Calculated properties

pristine Ru(0001) slab, band of the symmetric Ru-Si stretch of SiH bonded to three Ru (one mode per cell) at the reacting site before the step SiH2* → SiH* + H* (earlier: SiH4 dissociates at its bond to H, then the fragment gives H to the face), A_cell = 1.0 nm² by DFT-PBEsol (remark: such values missed their lab check in r2SCAN+rVV10; one H had left the Si atom beforehand, which the equation doesn't show) -> ν̃_harm 424 cm⁻¹
amorphous InGaZnO4 of low density (5.24 g/cm³), Zn atom (neighbours O at 1.94, 1.98 and 2.16 Å; H at 1.60 Å; nearest metal Zn at 2.86 Å; 1.6 Å from the defect) at an O vacancy with one H 2.8 Å away (charge -1; as H on metal; the missing O was bonded to 2 Ga and 2 Zn; the metals nearest to the vacant site are Ga at 1.5 Å, Ga at 1.6 Å, Zn at 2.5 Å, Zn at 2.8 Å and Ga at 3.6 Å) by DFT-r2SCAN (remark: not checked against measurements; a learned potential made the glass; metals trap two of the electrons, and in HSE06 such forms are almost never as stable as charge +1; without the cell's charged background, about 0.2 eV higher per unit of positive charge; with the core hole its sign may differ) -> initial-state chemical shift of the Zn 1s binding energy from its mean in the defect-free film -0.06 eV, ΔE_B(Zn 1s, initial state) with respect to the same site in the defect-free cell -0.09 eV
zircon-type HfSiO4, Al–F defect pair (Al_{Si}–F_{O}), charge +1, spin 1/2, about C1 symmetry, nucleus: O with 1 Si at 1.63 Å and 2 Hf at 2.13 to 2.27 Å, 2.77 Å from the atom with the most spin by r2SCAN on HSE06 geometries -> ¹⁷O quadrupole coupling constant -2.29 MHz, Voronoi atomic spin population ρ 0.046 electrons
zincblende ZnS (space group F-43m, cubic), Ge replacing Zn, total magnetic moment 0 μB for q = +2 and 1 μB for q = +1 by HSE06 + one-dimensional multiphonon theory (remark: other routes probably dominate; depends on where the coupling is taken; such values missed their lab check badly, and real capture can be far faster) -> σ_p (direct multiphonon, 300 K, q = +1) 1.3e-23 cm², σ_p (direct multiphonon, 450 K, q = +1) 1.9e-22 cm², hole trapping coefficient at room temperature via direct multiphonon emission, trap charge state +1 prior to capture 1.5e-16 cm³/s, activation energy of the hole capture cross section near 300 K for charge state +1 0.18 eV